compound & space group & case & theory & remark & ballistic conductance per width [G₀/nm] & ballistic conductance per cross-sectional area [×10¹⁵ S/m²] & ratio to the bulk's ballistic conductance per area & ratio to the bulk's conductivity (at the same constant relaxation time) & share of the ballistic conductance in the majority spin channel [%] \\
\hline
Ir & Fm-3m & free-standing 0.19 nm thick (100) film, 1 atomic layer, 300 K, current along [011] & r2SCAN meta-GGA & not checked against measurements; the relaxation wasn't fully converged; magnetic here, unlike the bulk, perhaps spuriously; functionals differ widely on its moments & 6.58 & 2.65 & 1.32 & 1.60 & 35 \\